Computed values

GGA-PBEsol predicts that As3 Ga2 In3 P1 Sb1 (space group Cm) has an enthalpy of mixing ΔH_mix from the R3m end members In₃Ga₂P₄Sb and In₃Ga₂As₄Sb of 8.746 meV atom⁻¹.